compound & space group & case & theory & remark & result & experiment \\
\hline
SnGe$_{7}$ & P3m1, No. 156 & - & GGA-PBEsol & - & V/N 24.3 Å3/atom & - \\
zirconium orthogermanate & P-4m2, No. 115 & at 6 GPa & GGA-PBE & - & effective mass of electrons 0.27 m_e & - \\
SnScSbTe$_{4}$ & - & isolated sheet & PBEsol+SOC & - & calculated minimum direct band gap 0.221 eV & - \\
Ba$_{2}$AuGaCl$_{8}$ & P4mm, No. 99 & - & PBE+D3(BJ) & - & a 4.890 Å; lattice constant c 13.59 Å; calculated density 4.214 g/cm3; mean NN distance 2.670 Å & - \\
diantimony triselenide & Pnma, No. 62 & (100) biaxial strain, ε = +1.5% & HSE06@PBE & - & calculated VBM–CBM gap 1.26 eV & unstrained Sb2Se3 (Pnma): band gap 1.2 eV (300 K) \\
wurtzite AlSb & P63mc & -2.4% biaxial strain in the (0001) plane & GGA-PBE & - & lowest zone-centre optic mode frequency (negative when imaginary) 45.89 cm-1 & - \\
Ba$_{4}$CaO$_{5}$ & I4/mmm, No. 139 & +1.6% equibiaxial strain in (100), other strain components zero & GGA-PBE & - & calculated VBM–CBM gap 2.20 eV & - \\
K$_{2}$AgSbCl$_{6}$ & Fm-3m, No. 225 & at 1 GPa & PET-OMat-S (machine-learned potential) & without LO-TO splitting & ω$_{max}$(Γ) 285 cm-1 & - \\